## Ga2Al4PAs5 (space group Cm)
GFN1-xTB (tight binding) results
bulk modulus: 65 GPa